- AlB4P3As2 [R3m], at 6 GPa: SG4 lowest optical-branch frequency at the BZ center (negative for an imaginary mode) 72.35 cm^-1
- Zr3RhNi2 [P4/mmm]: HSE06 cell volume per atom 16.7 Å³/atom